formula  symmetry  system  theory  result
ordered Rb0.5Li0.5HBrCl  C2  [010] axis strained uniaxially by -2.4%  HSEsol  theoretical lowest direct bandgap 5.546 eV
Fe2Co2Ga intermetallic  R-3m  -  LDA  theoretical band gap 0.00 eV